Formula  Symmetry  Case  Functional  Remark  Result
YMn4Al8  I4/mmm  neutral Y antisite on the Al site (Y_Al) (12-fold site), 26-site supercell, all Δμ = 0 relative to the elemental phases  DFT-HSE06  doubtful: it includes the strain energy of another functional's geometry  formation energy 2.90 eV
Pt2Si3  P63/mmc  (10-10) surface, 10.1 Å film  DFT-r2SCAN  -  surface energy γ 1.87 J/m²
BiSeBr  -  substitutional S impurity at the Se site (S_Se) in a sheet, 1 in every 12 substituted  DFT-r2SCAN  doubtful  EA 4.56 eV
Y5CS5  C2/m  (100) slab, d_slab = 17.2 Å  DFT-HSE06  -  density of states within about 0.2 eV of the Fermi energy 0.218 states/eV per atom